nickel [Fm-3m, no. 225], freestanding (111) thin film (t = 0.2 nm), 1-atom-thick layer | DFT-PBEsol (remark: this method missed its lab check on elements' work functions) | work function: 5.53 eV
molybdenum hemicarbide [Pbcn, no. 60], Li solute, chemical potentials bounded by the elemental phases or spontaneous vacancy formation, competing compounds not considered | optB86b-vdW on r²SCAN geometries (remark: not checked against measurements) | equilibrium activation energy of diffusion as an interstitial, from its most stable site (Mo-rich): 3.58 eV | equilibrium activation energy of diffusion as an interstitial, from its most stable site (C-rich): 3.86 eV
bare, unpassivated (001) surface of the C54 polymorph of TiSi2, N atom (bonded to 2 H and C, and to Ti of the surface) of intact adsorbed MeNH2, adsorbed at an areal density of 0.64/nm² | RPBE ΔSCF on r²SCAN+rVV10 geometries (remark: not checked against measurements; the thin slab distorts; the surface is metastable, as it has a lower form) | core-level N 1s binding-energy shift (relative to N bonded to 2 H and C in gaseous MeNH2, after adding the adsorbate-free surface's work function): -0.85 eV
monoclinic hafnium(IV) oxide [P21/c, no. 14], Sc-for-Hf substitution neighboring an O-site vacancy, charge +2, spin 1/2, on the O site with 3 Hf at a mean 2.08 Å, about C1 symmetry, nucleus: Hf with 7 O at 2.04 to 2.26 Å, 4.61 Å from the atom with the most spin | DD-PBE0 on HSE06 geometries (remark: the isotropic part lacks core polarization) | isotropic ¹⁷⁷Hf hyperfine coupling a: 3.14 MHz | axial ¹⁷⁷Hf hyperfine coupling b (A∥ = a + 2b): 1.25 MHz